Computed values

LDA predicts that the (001) surface of K2MnF4 in I4/mmm (6.6 Å film) (remark: doubtful: it includes the strain energy of another functional's geometry) has a surface energy per unit area of 0.3 J m⁻².

PBE predicts that the (110) NbP surface in I4_1md (7.0 Å film) (remark: doubtful: it includes the strain energy of another functional's geometry) has a surface energy per unit area of 2.2 J m⁻².

PBE predicts that the (110) surface of ZrTi2N3 in I4/mmm (6.5 Å film) (remark: doubtful: it includes the strain energy of another functional's geometry) has a surface energy per unit area of 1.2 J m⁻².

PET-MAD-S 1.6 (machine-learned potential) gives the (100) surface of PbCdS2 in Pmn21 (5.8 Å film) a surface energy per unit area of 0.7 J m⁻².